Calculated properties

| Formula | Space group | Case | Method | Result |
|---|---|---|---|---|
| Mg3WN4 | P2/c | - | hybrid DFT (HSE06) | magnetic moment 0.0 μB/atom |
| Rh5Ge3(0001) slab | P-3m1 | - | RPBE | adsorption energy of C by RPBE 2.17 eV |
| NiMnAl2O6 | P-1 | - | r2SCAN+U | calculated least direct gap 1.96 eV |
| Hf4MoGe3 | I4/mcm | - | DFT (r2SCAN) | shear modulus 77 GPa; Young's modulus 199 GPa |
| tetragonal CsN3 | I4/mcm | C on N's site | the study of a defect (r2SCAN+rVV10, against HSE06's band edges) | defect's formation energy in mid-gap, under the growth that favours it 1.58 eV |
| CaHg2F6 | P-62m | - | r2SCAN+rVV10 | volume 12 Å³/atom |
| NiNbF8 | P2/c | - | hybrid DFT (HSE06) | calculated least direct gap 2.25 eV; calculated band gap with spin-orbit coupling 2.23 eV |
| Y6Mg3O2N2Se6F2 | P-1 | (-212) surface | DFT (r2SCAN) | adsorption energy of whole H2 in r2SCAN -0.15 eV |
| CdZn2BeTe4 | Pmn2_1 | - | r2SCAN+rVV10 | volume 28 Å³/atom |
| TiFe24Zn7 | Cm | (001) surface | DFT (r2SCAN) | surface energy 1.1 J/m2 |
| Cs2Ir2PtGe3 | Cmcm | (010) surface | DFT (r2SCAN) | surface energy 0.1 J/m2 |
| NiTc2O8 | P-3c1 | - | r2SCAN+U | swelling on filling with Li -11.3 %; mean voltage on filling with Li 2.67 V; energy above rivals once filled with Li 56 meV per atom; Li atoms taken up per formula unit 1; mean binding energy of Li in the voids 2.67 eV |
| NaAlSi2As4 | I-4 | - | DFT (r2SCAN) | shear modulus 24 GPa; Young's modulus 63 GPa |
| Ti2FeCo3Si2 | Pn-3m | - | DFT (r2SCAN) | shear modulus 113 GPa; Young's modulus 290 GPa |
| GeMoO5 | P4/n | - | DFT (r2SCAN) | density 4.73 g/cm³; energy above competing phases 56 meV/atom; cohesive energy 5.29 eV/atom |
| MgZrS3 | R-3 | - | r2SCAN+rVV10 | formation energy -1.7 eV/atom |
| Na2Pd3Pt3GeSi3 | Pm | - | DFT (r2SCAN) | density 9.13 g/cm³; energy above competing phases 1 meV/atom; cohesive energy 4.76 eV/atom; states at Fermi level 0.25 per eV per atom |
| Mg4TiO5 | I4/mmm | - | DFT (r2SCAN) | magnetic moment 0.0 μB/atom |
| RuTeSe | Pmn2_1 | - | DD-r2SCANH with spin-orbit coupling | excess of the least direct gap over the band gap by DD-r2SCANH 0.39 eV |
| BaSrTh2Sc4Pt2Ge2N2 | P4/nmm | - | DFT (r2SCAN) | surface energy of the lowest termination of the easiest face 0.23 J/m²; work function of the lowest termination of the easiest face 1.74 eV |
| MgPtZn2 | I4/mmm | - | DFT (r2SCAN) | shear modulus 51 GPa; Young's modulus 134 GPa |
| Pt3InSn5(101) slab | Imm2 | - | DFT (r2SCAN) | surface energy 0.6 J/m2 |
| LaOs2Si | Cmcm | - | r2SCAN+rVV10 | density 11.82 g/cm³; energy above competing phases 77 meV/atom; cohesive energy 6.93 eV/atom; states at Fermi level 0.61 per eV per atom |
| YZrSb(001) slab | I4/mmm | - | DFT (r2SCAN) | surface energy 0.9 J/m2 |
| Ti4Co7Si4 | P-43m | (210) surface | DFT (r2SCAN) | surface energy 2.6 J/m2 |
| Li2BeS2 | Ibam | - | DFT (r2SCAN) | magnetic moment 0.0 μB/atom |
| BaTh2S4 | Cmcm | - | DFT (r2SCAN) | density 6.23 g/cm³; energy above competing phases 73 meV/atom; cohesive energy 5.89 eV/atom; states at Fermi level 0.49 per eV per atom |
| NiAlO2(11-20) slab | R-3m | spin polarization neglected | DFT-LDA | work function 4.3 eV |
| Na26GaNb7O32 | P1 | - | DFT (r2SCAN) | magnetic moment 0.0 μB/atom |
| Hg4TeSe2S | I-42m | - | r2SCAN+rVV10 | volume 29 Å³/atom |
| Li2Pt2Ga3Si(001) slab | P-4m2 | - | DFT (r2SCAN) | surface energy 0.7 J/m2 |
| Al2SnS4 | I4 | - | DFT (r2SCAN) | density 3.03 g/cm³; energy above competing phases 44 meV/atom; cohesive energy 4.18 eV/atom |